## alpha-quartz silicon(IV) oxide, neutral O vacancy defect, supercell size: 27 atoms, chemical potential limit: O-rich
PBE+D3 results
remark: doubtful: it includes the strain energy of another functional's geometry
ΔEf: 5.46 eV

## NiSi3P4 (space group I-42m), neutral F interstitial defect, 32-atom simulation cell, with respect to the elemental phases
LDA results
remark: doubtful: it includes the strain energy of another functional's geometry
ΔEf: -1.07 eV

## ZrTi2SnTe8 (space group P2/m), neutral antisite Te on the Ti sublattice, 24-atom simulation cell, with respect to the elemental phases
PBE+D3(BJ) results
ΔEf: 2.52 eV

## Se (space group P3121), neutral Li interstitial, 27-atom cell, from the pure elements
r2SCAN+D4 results
remark: doubtful: it includes the strain energy of another functional's geometry
ΔEf: -0.45 eV

## MgHg2N2 (space group P-3m1), neutral Hg vacancy defect, 35-atom simulation cell, with respect to the elemental phases
MS2 results
remark: doubtful: it includes the strain energy of another functional's geometry
ΔEf: 1.15 eV

## ε-hafnium(II) hydride, neutral Hf vacancy defect, supercell size: 48 atoms, chemical potential limit: H-rich
PBEsol results
ΔEf: 0.31 eV

## Co4GeSi3 (space group R3), neutral Ge vacancy defect, 32-atom simulation cell, with respect to the elemental phases
PET-OMat-S (machine-learned potential) results
ΔEf: 1.28 eV

## MoNbS4 (space group P-6m2), neutral S vacancy defect (next to 3 Nb), 24-atom simulation cell, with respect to the elemental phases
r2SCAN results
remark: doubtful: it includes the strain energy of another functional's geometry
ΔEf: 2.35 eV

## GaAs (gallium monoarsenide) (space group P3m1), neutral O interstitial defect, supercell size: 36 atoms, chemical potential limit: Ga-rich
PBEsol results
ΔEf: -0.89 eV

## Ge (germanium) (space group R-3m), neutral monovacancy, biaxially strained by +1.6% in the (111) plane, supercell of 32 atoms, pure-element chemical potentials
PBE results
ΔEf: 2.68 eV
lab value: Ge (Fd-3m): vacancy formation energy 2 eV (from quenched-in acceptor attributed to vacancy, quenching)

## Sc2AlN3 (space group P21/m), neutral antisite Sc on the Al sublattice, 24-atom simulation cell, with respect to the elemental phases
WC results
remark: doubtful: it includes the strain energy of another functional's geometry
ΔEf: -2.05 eV

## Zr3GeO8 (space group I-42m), neutral Zr vacancy defect (4-fold site), 24-atom simulation cell, with respect to the elemental phases
PBEsol results
remark: doubtful: it includes the strain energy of another functional's geometry
ΔEf: 16.81 eV